Task: estimate the r²SCAN+rVV10 result for cubic C (100) on CaSnF6 (11-20).
Answer: interface dipole -0.56 eV

Q: What does r²SCAN+rVV10 give for TaSe3 (001) on Y3Al5O12 (110)?
A: The interface dipole is 1.22 eV.

Q: What does r²SCAN+rVV10 give for LaScO3 (001) on cubic SrZrO3 (110)?
A: The interface dipole is -0.45 eV.

Q: What does r²SCAN+rVV10 give for SiGe (110) on BiI3 (01-12)?
A: The interface dipole is -0.13 eV.

Task: estimate the r²SCAN+rVV10 result for PbI2 on PtTeS.
Answer: interface dipole -0.223 eV

Q: What does r²SCAN+rVV10 give for P4/mmm NbIr(100) on Fd-3m ZnGa2O4(100)?
A: The interface dipole is -1.56 eV.

Q: What does r²SCAN+rVV10 give for TiNBr on Bi2Te2S (remark: unreliable, as it has next to no gap)?
A: The interface dipole is 0.109 eV.

Task: estimate the r²SCAN+rVV10 result for P-4m2 AlInAs2(001) [zincblende (100)] on F-43m InAs(100), fit 4.
Answer: interface dipole 0.28 eV

Q: What does r²SCAN+rVV10 give for ZrSiS (001) on trigonal SiO2 (01-11)?
A: The interface dipole is 0.29 eV.

Task: estimate the r²SCAN+rVV10 result for Bi2Te2S on GeBi2Te4.
Answer: interface dipole 0.029 eV

Task: estimate the r²SCAN+rVV10 result for Cu2ZnGeTe4 (001) on Sb2Se3 (100).
Answer: interface dipole 0.76 eV

Task: estimate the r²SCAN+rVV10 result for Cmcm Nb2B3(010) on Cc BiScO3(010).
Answer: interface dipole 0.29 eV

Q: What does r²SCAN+rVV10 give for MgPd (100) on In2O3 (100)?
A: The interface dipole is -2.05 eV.

Task: estimate the r²SCAN+rVV10 result for BaF2 (110) on Cu2O (110).
Answer: interface dipole -1.76 eV

Q: What does r²SCAN+rVV10 give for ZnGeAs2 (101) on ZnGeP2 (101), lattice match 2?
A: The interface dipole is -0.38 eV.

Q: What does r²SCAN+rVV10 give for NbAs (001) on AgSbF6 (100)?
A: The interface dipole is -0.66 eV.

Q: What does r²SCAN+rVV10 give for PbI2 on PtSSe?
A: The interface dipole is -0.077 eV.

Q: What does r²SCAN+rVV10 give for Ni3Sn4 (100) on CuGaS2 (101)?
A: The interface dipole is -0.26 eV.

Task: estimate the r²SCAN+rVV10 result for BaAg2 (011) on SiO2 (100) (I-42d).
Answer: interface dipole -1.75 eV

Task: estimate the r²SCAN+rVV10 result for Te2O5 (001) on cubic CdS (110).
Answer: interface dipole -0.23 eV

Q: What does r²SCAN+rVV10 give for NaInSe2 (01-12) on Sb2TeSe2 (0001)?
A: The interface dipole is 0.09 eV.

Q: What does r²SCAN+rVV10 give for Sm (0001) on GaF3 (0001)?
A: The interface dipole is -2.81 eV.

Q: What does r²SCAN+rVV10 give for PdSe2 on In2Se3-oct?
A: The interface dipole is -0.075 eV.

Task: estimate the r²SCAN+rVV10 result for a bilayer with BiOBr on top of Bi2Se3.
Answer: interface dipole -0.063 eV